DFT results

crystal	symmetry	theory	result
lanthanum praseodymium telluride La6PrTe8	Fm-3m, #225	r²SCAN+rVV10	E_f -1.83 eV atom⁻¹
Y8P4S3	C2/m, #12	isotropic Eliashberg theory in r²SCAN	isotropic Eliashberg T_c 0.0 K